Computed values

compound	space group	case	experiment	theory	remark	result
dissociation of Si(SiH₃)F₃ into Si(SiH₃)F₂ and F in the gas phase	-	-	-	r2SCAN-D4//ωB97X-D3(BJ)	not checked against measurements	bond dissociation energy at 0 K 6.68 eV
interstitial H in amorphous InGaZnO4	-	charge -1, with H bonded to Ga at 1.61 Å, Zn at 1.75 Å, and 2.53 Å from the nearest O	-	r²SCAN	a learned potential made the glass; this method's wavenumbers just missed their lab check	highest harmonic wavenumber of H 1690 cm-1; Bader charge of H -0.40 e
V_O near the a-Al₂O₃/a-In₃GaZn₂O₈ interface	-	at a depth of 0.6 Å in amorphous In₃GaZn₂O₈ from interface 2, with 1 Al, 1 Ga and 1 In nearest neighbors	-	r²SCAN	one site in one model; one charge is only metastable; the glass itself may hold the carrier; the same calculation in HSE06 missed its lab check	transition level above valence band of amorphous In3GaZn2O8 (+1/0) 1.42 eV
Si nitride Si-N scission by H₃PO₄ (Si(NH₂)F₂-NH₂ cluster, aqueous phase)	-	microsolvated by 3 extra waters, 1 mol/L etchant, associative route, not the most favorable path found	-	PBE0-D3(BJ)/SMD//B3LYP-D4	this method missed its lab check; ωB97M-V's Si-N barriers are far below those from measured etch rates	Gibbs energy barrier at 25 °C (largest rise from the reactants or any minimum reached first) 57.8 kJ/mol
3C-silicon carbide	-	titanium incorporated on the silicon sublattice (Ti_Si)	-	DD-RSH-CAM	-	distance from the Ti atom to its nearest neighbour, C (charge 0) 1.99 Å; displacement of the Ti atom from the lattice site (charge 0) 0.00 Å
B1 beryllium oxide	-	-	BeO (P63mc): band gap 10.4 eV	G0W0@PBEsol on r2SCAN+rVV10 geometries	not checked against measurements; the rock-salt cell is probably only metastable; the structure is a saddle, not a minimum	calculated band gap 11.27 eV
polar orthorhombic Hf₀.₅Zr₀.₅O₂ (space group 29) with a cation-site Ge fraction of 6.25%	-	in-plane cell vectors of the polar phase's (001) plane scaled by -1% biaxial strain, own orientation of lowest energy, one special quasi-random Hf₁₅Zr₁₅Ge₂O₆₄ cell	-	HSE06 on r2SCAN+rVV10 geometries	not checked against measurements	energy relative to the polar Pca21 film 0.0 meV per formula unit
N at the Σ5 (310)[001] symmetric tilt grain boundary in bcc Mo	-	interstitial, 6.37 solute atoms per nm²	-	r2SCAN + Landauer transport	this method missed its lab check on pure metals' clean boundaries	specific resistance added to the clean boundary's 0.385 fΩ m²; specific resistance 1.05 fΩ m²; mean electron reflection probability 56.4 %; Landauer conductance per area 0.5361 ×10¹⁵ S/m²
amorphous multicomponent oxide with In, Ga and Zn cations in a mole ratio of 10:1:1	-	O atom (bonded to 3 In and 1 Ga; 2.96 Å from the defect) at interstitial H (charge -1; as a hydroxyl; nearest metals In at 2.6 Å, Ga at 2.6 Å, Ga at 2.8 Å, In at 2.8 Å and In at 3.1 Å)	-	HSE06 on r2SCAN geometries	such values missed their lab check; a learned potential made the glass; it may ionize in a larger cell; metals trap two of the electrons, and in HSE06 such forms are almost never as stable as charge +1; includes a lasting rearrangement of the glass; the sign means little, as η is near 1	quadrupole coupling C_Q of ¹⁷O 1.66 MHz
bond scission of adsorbed C₂H₅ that gives C₂H₄* and H* on ruthenium (10-11)	-	-	-	rev-vdW-DF2	this method missed its lab check	activation barrier from the adsorbed reactant 0.23 eV
reaction Ni(acac)2(g) + 2 SiH3Cl(g) → NiSi2(s) + 2 CH3C(O)CHCCH2(g) + H2(g) + 2 HCl(g) + 2 H2O(g)	-	acac: acetylacetonate	-	optB88-vdW//rev-vdW-DF2	this method missed its lab check, putting depositions too far uphill	electronic reaction energy 3.97 eV; reaction free energy with each gas at 1 bar (200 °C) 0.82 eV; reaction free energy with each gas at 1 bar (300 °C) 0.20 eV; reaction free energy with each gas at 1 bar (400 °C) -0.42 eV
InP (indium phosphide)	F-43m	beryllium replacing indium at the intrinsic stacking fault on the (111) plane, q = -1, with respect to the same defect in the bulk on the polar fault's low-energy side	-	PBEsol on rescaled r2SCAN geometries (VASP)	not checked against measurements; uncertain by about 0.005 eV from the potential step across the fault	site energy (0.4 Å from the fault's middle towards the cation face, in hexagonal stacking) 0.053 eV; site energy (3.0 Å from the fault's middle towards the anion face, in hexagonal stacking) 0.041 eV; site energy (3.9 Å from the fault's middle towards the cation face, in cubic stacking) 0.030 eV
the gas-phase reaction IrCp(C2H4)2 → Ir(C2H4)2 + Cp	-	-	-	ωB97M(2)//PBE0-D3(BJ)	not checked against measurements; far from the other functionals	bond dissociation enthalpy at 298 K 399.8 kJ/mol
HCl on the bare RuAl(110) surface	-	coverage 1.00 per nm², reacted: split into Cl (on Al and Ru) and H (on Ru), 1 Cl-H bond opened	-	rev-vdW-DF2	the same calculation in r2SCAN+rVV10 missed its lab check; other products may be lower	reactive adsorption energy from the gas (negative if exothermic) -2.12 eV
Sn₃NiBa	I4mm	r2SCAN lattice parameters and atomic positions	-	LAK + Boltzmann transport with a constant mean free path	the same calculation in r2SCAN missed its lab check	apparent carrier density from the size of the mean Hall coefficient at 295 K 3.97 ×10²² cm⁻³; Hall mobility at 295 K per nm of mean free path 0.789 cm²/(V s)
vacancy-compensated Be-doped HfO₂ (monoclinic, P21/c) with 3.12% Be on cation sites and 1.56% vacancies on O sites	-	fully relaxed Hf₃₁BeO₆₃ supercell, one special quasi-random structure	-	r²SCAN	-	mean static permittivity (at fixed strain) 17.3; lowest principal static permittivity (at fixed strain) 14.4; middle principal static permittivity (at fixed strain) 18.2; highest principal static permittivity (at fixed strain) 19.3